Calculations on an O atom (neighbours Zn at 1.87 Å (which has 4 O), Zn at 1.90 Å (3 O), Zn at 1.91 Å (4 O); 2.73 Å from the defect) at an O vacancy (charge +1; the missing O was bonded to 4 Zn; nearest metals Zn at 1.9 Å, Zn at 2.0 Å, Zn at 2.8 Å, Zn at 2.9 Å and Zn at 3.2 Å) in amorphous oxide with a metal composition of In:Ga:Zn = 1:3:6 with HSE06 on r2SCAN geometries (remark: a learned potential made the glass; this form is never the stable one in HSE06) yield a net s spin on the atom (in its PAW sphere) of 0.006 electrons and a net p spin on the atom (in its PAW sphere) of 0.066 electrons.
With ωB97M-V//ωB97X-D3(BJ), we obtain for the gas-phase dissociation GaEt3⁺ → GaEt2 + C2H5⁺ (remark: not checked against measurements) a dissociation energy at 0 K of 3.04 eV.
With PBEsol (partly with r2SCAN force constants) + T-matrix and Boltzmann transport, we obtain for B on Ga's site in α-Ga2O3 (space group R-3c) (neutral, B relaxed off the site, 1e20 defects/cm³, averaged over directions) (remark: the same calculation in r2SCAN missed its lab check; the change in the bonds probably reaches beyond the atoms calculated) a reduction of the lattice thermal conductivity at 300 K of 15 % and an added thermal resistivity at 300 K of 12 m K/kW.
With PBEsol on r2SCAN geometries, we obtain for vacancy-assisted Al migration in RuTi (space group Pm-3m) (replacing titanium, with a titanium-site vacancy as its partner) (remark: not checked against measurements; an upper bound; activation energies built on it missed their lab check) a migration barrier (in all three dimensions) of 2.71 eV and a top of the highest hop in which the guest moves (above the lowest guest-vacancy pair) of 2.34 eV.
Calculations on the Ruddlesden-Popper form of Ca3Hf2O7 ((001) film at +2% biaxial strain, space group Cmc21, the ideal Ruddlesden-Popper cell's axes a ≤ b) with PBEsol (remark: not checked against measurements) yield a mean polar displacement of Hf along a of 0.046 Å, a mean polar displacement of Hf along b of 0.046 Å, a mean polar displacement of Hf along c of 0.000 Å and an ionic polarization from formal charges of 14.7 μC/cm².
With B2GP-PLYP-D3(BJ)//ωB97X-D3(BJ), we obtain for the gas-phase dissociation SiF(NHMe) → SiF + NHMe (remark: not checked against measurements) a bond dissociation energy at 0 K of 4.38 eV.
Calculations on SiH2F2 adsorbed on the (110) facet of Mo3Si with Si as the terminating layer with detailed balance with unit sticking on rev-vdW-DF2 (remark: this method missed its lab check on binding energies) yield a log10 of the desorption rate constant in s⁻¹ (200 °C) of 2.1, a log10 of the desorption rate constant in s⁻¹ (300 °C) of 4.7 and a log10 of the desorption rate constant in s⁻¹ (400 °C) of 6.5.
Calculations on a Be dopant on a Si site in 4H-SiC (h configuration on the Si sublattice, M(q = -1) = 1 μ_B, M(q = -2) = 0 μ_B) with HSE06 yield a mass-weighted displacement ΔQ between the charge states (-1/-2) of 1.14 amu^½ Å and a largest displacement of an atom between the charge states (-1/-2) of 0.25 Å.
With transition-state theory on rev-vdW-DF2//r2SCAN+rVV10, we obtain for the reaction Hf(NO3)4 → HfN4O12* (with its ring open) at a full inhibitor layer of (dimethylamino)trimethylsilane (bound by SiMe3(NMe2) → SiC5H14N* + ½ H2; 1.9 per nm²) on bare Ru(0001) (1.57 nm² cell, gas at 10 Pa) (remark: not checked against measurements; from a constrained structure, not a true saddle; other bonds change too; the adsorbed precursor is ionized, so this holds only at about one per cell; the inhibitors move aside, over an unknown barrier; the rate leaves out the wait in a deeper state, so may be far too fast; the top may be a constrained point on the way into the layer; with estimated vibrations) a log10 of the net rate per site in s⁻¹, ignoring competing reactions (150 °C) of 4.1, a log10 of the net rate per site in s⁻¹, ignoring competing reactions (250 °C) of 4.0 and a log10 of the net rate per site in s⁻¹, ignoring competing reactions (350 °C) of 4.0.
With LC-ωPBE-D3(BJ)/SMD//B3LYP-D4, we obtain for the aqueous cleavage of the Si-Si bond of Si(SiH3)2(OH)-SiH3 (a cluster model of silicon) by F⁻ (3 further explicit waters, etchant at 1 mol/L, associative path) (remark: this method missed its lab check) a Gibbs energy barrier at 25 °C (largest rise from the reactants or any minimum reached first) of 92.9 kJ/mol and a log10 of the Eyring rate per bond in s⁻¹ (25 °C, 1 mol/L of etchant) of -3.5.
With PBEsol, we obtain for tetragonal Hf0.5Zr0.5O2 in P42/nmc with Y at 6.25% and Ce at 3.12% of the cation sites and O vacancies at 1.56% of the O sites for charge neutrality (fully relaxed, single Zr15Hf14Y2CeO63 SQS) (remark: the same calculation in r2SCAN+rVV10 missed its lab check) a mean static permittivity (at fixed strain) of 45.9, a lowest principal static permittivity (at fixed strain) of 23.8, a middle principal static permittivity (at fixed strain) of 48.2 and a highest principal static permittivity (at fixed strain) of 65.8.
With r2SCAN + Boltzmann transport with a constant mean free path, we obtain for Sr4Bi3 (space group I-43d) (at the r2SCAN equilibrium geometry) (remark: this method missed its lab check; without dispersion, so weakly bound layers or chains may lie too far apart) an ordinary weak-field Hall coefficient at 295 K (negative if electron-like) of 16.3 ×10⁻¹⁰ m³/C.